At the r2SCAN meta-GGA level, a germanium-for-gold substitution in delta-AuSn (substitution level 1/16) shows a substitution energy of 1.02 eV.

At the DFT (PBEsol) level, Au2Bi3 (No. 194) shows an atomic volume of 26.7 Å^3/atom.

According to DFT (PBEsol), the (11-20) Ga3AlN4 surface (No. 160) (4.7 Å thin film) has a specific surface energy of 2.13 J m-2.

According to r2SCAN+rVV10, the (11-20) surface of LaCu2InO4 (P-3m1) (3.6 Å film) has an E_vac − E_CBM of 2.90 eV.